DFT-r2SCAN gives Co_In in CuAu-ordered copper indium sulfide (1 out of 8) (remark: doubtful: the moment doesn't fit the electron count, so bands are partly filled on this k-mesh) a total magnetization of the cell of 2.889 μB and a largest local magnetic moment (spin contribution) of 2.316 μB.
MGGAC predicts that N substituting for O in TeOF2 (Pca21) (12.5% N) has a total magnetization of the cell of 0.995 μB and a largest local magnetic moment (spin contribution) of 0.627 μB.
DFT-PBEsol gives v_Cl (q = 0) (next to 1 Mn) in Cs2CuMnCl6 (I4/mmm) (30-atom supercell) a total magnetization of the cell of 13 μB and a largest local magnetic moment (spin contribution) of 4.176 μB.
DFT-PBEsol predicts that a neutral Co-on-Ru antisite in RuIrCo (I4mm) (27-atom cell) (remark: doubtful) has a total magnetization of the cell of 10.98 μB.